Experiment gives MnS2 (Pa-3) an ordered moment of 5 μB (for Mn, 4.2 K). According to r²SCAN, the manganese sulfide MnS₂ (space group R3̄m, rhombohedral) (remark: the magnetic order is undecided) has a maximum atomic magnetic moment μ_max of 3.02 Bohr magnetons, a magnetisation μ0M of 0.55 T and an energy by which FM order is favored over the best competing order of 0.0 meV per magnetic atom.

According to r²SCAN+rVV10, K₃Fe₂Te₄F (space group Imm2, orthorhombic) has a maximum atomic magnetic moment μ_max of 3.41 Bohr magnetons, a magnetisation μ0M of 0.00 T and an energy by which FM order is favored over the best competing order of -370 meV per magnetic atom.

According to r²SCAN+rVV10, the cesium lithium tungsten chloride Cs₂LiWCl₆ (space group Fm3̄m, cubic) has a maximum atomic magnetic moment μ_max of 1.80 Bohr magnetons, a magnetisation μ0M of 0.00 T and an energy by which FM order is favored over the best competing order of -9 meV per magnetic atom.

Measurements on La2CuO4 (Cmce) find an ordered moment of 0.5 μB (for Cu, approximate value). According to r²SCAN, orthorhombic La₂CuO₄ has a maximum atomic magnetic moment μ_max of 0.50 Bohr magnetons, a magnetisation μ0M of 0.00 T and an energy by which FM order is favored over the best competing order of -95 meV per magnetic atom.